Computed values

| Crystal | Case | Method | Remark | Result |
|---|---|---|---|---|
| a 5-layer stack of WSe2 in AbA CaC AbA BcB CaC stacking | sites lettered from the bottom, anions in capitals | rev-vdW-DF2 | not checked against measurements; sensitive to the choice of valence shells | binding energy per interface between layers 22.47 meV/Å² |
| bilayer of SnSSe (Se-Sn-S from the bottom) on GaSe sliding from AbbA BcA to AbbA CaB stacking | stacking order: bottom → top, anions: uppercase, in-plane lattices: strained to match | r2SCAN+rVV10 | not checked against measurements | interlayer binding energy (in AbbA BcA stacking) 15.36 meV/Å²; energy barrier for interlayer sliding away from AbbA BcA stacking 15.62 meV per unit cell; sliding barrier per area (out of AbbA BcA stacking) 1.287 meV/Å²; interlayer sliding barrier out of the AbbA CaB stacking 11.79 meV per unit cell |
| MoS2, 5 layers, stacking sequence AbA/BcB/CaC/AcA/CbC | sites labeled bottom to top, uppercase for anions and lowercase for cations | rev-vdW-DF2 | not checked against measurements; this method probably binds layers somewhat too strongly | binding energy per interface between layers 22.69 meV/Å² |
| a bilayer of H-WSeTe (Se-W-Te from the bottom) sliding from AbA BcB to AbA CaC stacking | sites lettered from the bottom, anions in capitals | rev-vdW-DF2 | not checked against measurements; sensitive to the choice of valence shells | interlayer binding energy (in AbA BcB stacking) 23.24 meV/Å²; Eb for sliding out of AbA BcB stacking 22.92 meV per unit cell; sliding barrier per area (out of AbA BcB stacking) 2.271 meV/Å²; interlayer sliding barrier starting from the AbA CaC configuration 14.30 meV per unit cell; peak interlayer shear stress (out of AbA BcB stacking) 556 MPa |
| 3-layer GaS with AbbA BccB CbbC stacking | sites labeled bottom to top, uppercase for anions and lowercase for cations | optB86b-vdW | not checked against measurements; this method probably binds layers somewhat too strongly | binding energy per interface between layers 19.17 meV/Å² |
| bilayer of GaSe-type GaInS2 (S-In-Ga-S from the bottom) on PtSe2 sliding from AbC AccA to AbC BaaB stacking | stacking order: bottom → top, anions: uppercase, in-plane lattices: strained to match | optB86b-vdW | not checked against measurements; sensitive to the choice of valence shells | interlayer binding energy (in AbC AccA stacking) 20.74 meV/Å²; per-cell sliding energy barrier out of AbC AccA stacking 19.18 meV per unit cell; area-normalized sliding barrier for sliding away from AbC AccA stacking 1.603 meV/Å²; sliding barrier per unit cell out of AbC BaaB stacking 17.96 meV per unit cell; maximum interlayer shear stress for sliding out of AbC AccA stacking 381 MPa |